Calculated properties

[MACE-MPA-0 (machine-learned potential)] CsRbKCrF6 (F-43m): Debye temperature (elastic) = 225.9 K
[PBEsol] Ba4Cl5F3 (Pm): Debye temperature (elastic) = 187.1 K
[PBEsol] orthorhombic Ni2Pd3PtSi3 (Amm2, #38): Debye temperature (elastic) = 368.9 K
[PET-OMat-S (machine-learned potential)] IrNi3Ge2Si2 (Pm): Debye temperature (elastic) = 379.4 K
[MACE-MPA-0 (machine-learned potential)] monoclinic InNa5Se4 (P2_1/m, #11): Debye temperature (elastic) = 182.1 K
[PET-MAD-S 1.6 (machine-learned potential)] monoclinic Mg3SbAs (C2/m, #12): Debye temperature (elastic) = 265.5 K
[PBE] tetragonal CdBaO2 (P4/mmm, #123): Debye temperature (elastic) = 307.6 K
[MACE-MPA-0 (machine-learned potential)] Cd2SiGeO6 (R-3): Debye temperature (elastic) = 577.9 K
[SevenNet-0 (machine-learned potential)] monoclinic ZrSiN2O (Cm, #8): Debye temperature (elastic) = 514.1 K
[PBEsol] Mg3Zn2O5 (C2/m): Debye temperature (elastic) = 694.4 K
[PET-MAD-S 1.6 (machine-learned potential)] cubic Hg3CdTe4 (P-43m, #215): Debye temperature (elastic) = 114.8 K
[PET-OMat-S (machine-learned potential)] monoclinic In2BrI (C2/m, #12): Debye temperature (elastic) = 108.8 K
[PBE] orthorhombic Al3Pt2Nb (Pmc2_1, #26): Debye temperature (elastic) = 260.8 K
[PET-OMat-S (machine-learned potential)] monoclinic Ni3Pd3Ge2Si (Pm, #6): Debye temperature (elastic) = 315.2 K
[LDA] tetragonal In4SbAs2P (P-42m, #111) (remark: doubtful): Debye temperature (elastic) = 225.2 K
[PBEsol] monoclinic Mg4Se3Te (Cm, #8): Debye temperature (elastic) = 224.1 K